DFT results

| Compound | Symmetry | Case | Method | Remark | Result | measured |
|---|---|---|---|---|---|---|
| tetragonal tantalum dioxide (TaO₂) | I4₁/a | - | HSEsol | - | m_e* 1.10 m_0 | - |
| rhombohedral TiScBr₆ | R3̄ | - | DFT (PBEsol) | - | electronic DOS in a window of about ±0.2 eV centered on the Fermi energy 0.693 states/eV per atom; near-E_F spin polarization 99.97 %; polycrystalline shear modulus in the Voigt-Reuss-Hill approximation 21.17 GPa; VRH Young's modulus 49.88 GPa; elastic stiffness constant C11 47.69 GPa; elastic stiffness constant C12 4.93 GPa | - |
| Cs2ZnSi | Cmcm | -2% biaxial strain in the (001) plane | hybrid DFT (HSE06) | - | m_e* 0.48 m_0 | - |
| monoclinic TiSi₂O₆ | C2 | shear strain of +5.4% between the [001] and [010] directions | DFT (r2SCAN) | doubtful | m_e* 6.88 m_0 | - |
| cubic potassium tantalum oxide | - | starting from the Pm-3m structure | WC | - | B_0 202 GPa | bulk modulus = 230 GPa |
| trigonal MgBeCd₂Te₄ | P3m1 | - | HLE17 | - | m_e* 0.18 m_0 | - |
| tetragonal LuScSi | I4/mmm | (001) plane strained biaxially by -3%, remaining dimensions unchanged | rMS-RPBEl | - | electronic DOS in a window of about ±0.2 eV centered on the Fermi energy 1.076 states/eV per atom; energy relative to the unstrained structure 27.81 meV per atom; avg. in-plane stress (+ = tension) -5.790 GPa | - |
| hexagonal TaCoIr | P6₃/mmc | - | hybrid DFT (HSE06) | - | heat of formation -0.35 eV/atom | - |
| orthorhombic CaPdSn₂ | Cmcm | in the BaPdSn₂ lattice | hybrid DFT (HSE06) | - | electronic DOS in a window of about ±0.2 eV centered on the Fermi energy 0.395 states/eV per atom | - |
| ZrWGe | P4/nmm | - | MS2 | - | electronic DOS in a window of about ±0.2 eV centered on the Fermi energy 0.653 states/eV per atom | - |
| tetragonal AgPbTeF | P4/nmm | - | BEEF-vdW | - | calculated E_g (direct) 1.413 eV | - |
| trigonal yttrium sesquiselenide (Y₂Se₃) | P3̄m1 | - | DFT (PBEsol) | - | V/N 25.8 A^3/atom | - |
| Sr6TaO8 | Fm-3m | -1% biaxial strain in the (001) plane | revTPSS | - | electronic DOS in a window of about ±0.4 eV centered on the Fermi energy 0.304 states/eV per atom | - |
| rhombohedral Pt₂NiRu₃ | R3m | - | hybrid DFT (HSE06) | - | V/N 16.0 A^3/atom | - |
| orthorhombic MgCdHgS₃ | C222₁ | - | WC | doubtful: it includes the strain energy of another functional's geometry | heat of formation -0.73 eV/atom | - |
| MgCd2Hg2Se5 | C2221 | - | DFT (r2SCAN) | - | heat of formation -0.68 eV/atom | - |